Computed values

crystal; space group; theory; remark; formation energy referenced to the F4̄3m phases of HfCu₄Zn and HfMn₄Zn [meV per atom]
ZnCuMn₃Hf; R3m; PBEsol+SOC; doubtful: it includes the strain energy of another functional's geometry; 74.41